{"formula": "amorphous In-Ga oxide (In:Ga = 2:1)", "case": "In atom (bonded to 6 O; to 5 O without the defect; 3.30 Å from the defect) at an O vacancy holding one H (charge +1; as H on metal; the missing O was bonded to 4 In; nearest metals In at 2.0 Å, In at 2.3 Å, In at 2.4 Å, In at 2.5 Å and In at 3.3 Å)", "xc": "r2SCAN meta-GGA", "remark": "such values missed their lab check, which had only other elements; a learned potential made the glass; includes a lasting rearrangement of the glass", "¹¹⁵In quadrupole coupling C_Q (eQV_zz/h) [MHz]": -222, "electric field gradient asymmetry parameter": 0.59}
{"formula": "amorphous In-Zn-O with In:Zn = 2:1", "case": "In atom (bonded to 6 O; 3.95 Å from the defect) at an O vacancy holding one H (charge +1; as H on metal; the missing O was bonded to 3 In; nearest metals In at 2.0 Å, In at 2.3 Å, In at 2.4 Å, In at 3.1 Å and In at 3.2 Å)", "xc": "HSE06 on r²SCAN geometries", "remark": "such values missed their lab check, which had only other elements; a learned potential made the glass; the structure isn't a minimum in HSE06", "¹¹⁵In quadrupole coupling C_Q (eQV_zz/h) [MHz]": -164}
{"formula": "amorphous In-Zn-O with In:Zn = 5:1", "case": "In atom (neighbours O at 2.14, 2.19, 2.23, 2.27 and 2.50 Å; H at 1.79 Å; nearest metal In at 3.30 Å; 1.79 Å from the defect) at interstitial H (charge -1; as H on metal; nearest metals In at 1.8 Å, In at 2.2 Å, In at 2.8 Å, In at 3.0 Å and In at 3.3 Å)", "xc": "r2SCAN meta-GGA", "remark": "such values missed their lab check, which had only other elements; a learned potential made the glass; the structure isn't a minimum in HSE06; usually not the lowest form at this charge", "¹¹⁵In quadrupole coupling C_Q (eQV_zz/h) [MHz]": -342, "electric field gradient asymmetry parameter": 0.07}
{"formula": "amorphous In-Ga-Zn oxide (In:Ga:Zn = 10:1:1)", "case": "In atom (bonded to 5 O; 3.11 Å from the defect) at an O vacancy with one H 2.1 Å away (charge -1; as H on metal; the missing O was bonded to 3 In and 1 Zn; the metals nearest to the vacant site are In at 1.6 Å, In at 1.8 Å, Zn at 2.4 Å, In at 2.8 Å and In at 3.5 Å)", "xc": "r2SCAN meta-GGA", "remark": "such values missed their lab check, which had only other elements; a learned potential made the glass; it may ionize in a larger cell; metals trap two of the electrons, and in HSE06 such forms are almost never as stable as charge +1", "¹¹⁵In quadrupole coupling C_Q (eQV_zz/h) [MHz]": 313, "electric field gradient asymmetry parameter": 0.51}
{"formula": "amorphous In2O3", "case": "In atom (bonded to 6 O at 2.13 to 2.28 Å), defect-free, quenched sample 6", "xc": "HSE06 on r²SCAN geometries", "remark": "such values missed their lab check, which had only other elements; a learned potential made the glass", "¹¹⁵In quadrupole coupling C_Q (eQV_zz/h) [MHz]": 139}
{"formula": "amorphous In-Ga-Zn oxide (In:Ga:Zn = 3:2:1)", "case": "In atom (bonded to 6 O; 2.85 Å from the defect) at interstitial H (charge +1; as a hydroxyl; nearest metals Ga at 2.4 Å, In at 2.5 Å, In at 2.8 Å, In at 2.9 Å and In at 3.0 Å)", "xc": "LAK on r²SCAN geometries", "remark": "such values missed their lab check, which had only other elements; a learned potential made the glass", "¹¹⁵In quadrupole coupling C_Q (eQV_zz/h) [MHz]": 191}
{"formula": "amorphous In-Ga-O with In:Ga = 3:1", "case": "In atom (bonded to 6 O at 2.12 to 2.52 Å), defect-free, quenched sample 8", "xc": "r2SCAN meta-GGA", "remark": "such values missed their lab check, which had only other elements; a learned potential made the glass", "¹¹⁵In quadrupole coupling C_Q (eQV_zz/h) [MHz]": 258, "electric field gradient asymmetry parameter": 0.11}